monoclinic InGaZnO4 (space group P2/m), Co_Ga defect, ordered cations, spin moment of 4 μB in the 0 charge state and 3 μB in the -1 charge state
functional: r2SCAN + one-dimensional multiphonon theory with HSE06 coupling
remark: other routes probably dominate; such values missed their lab check badly, and real capture can be far faster
σn (direct multiphonon, 300 K, q = 0): 3.6e-20 cm²

amorphous SiO2 with 4.1 OH per nm², full inhibitor layer of pivalic acid (bound by tBuCOOH + OH* → C5H9O2* + H2O), 1.45 nm² cell, 2.8 molecules per nm²
functional: ωB97M-V//r2SCAN+rVV10
remark: r2SCAN+rVV10 missed its lab check on layers' densities and losses; one patch of a glass that a learned potential made; the slab has a lower form
reaction energy per molecule, averaged over the layer: -0.13 eV
adsorption reaction energy of the weakest-bound molecule in the layer (negative = exothermic): -0.09 eV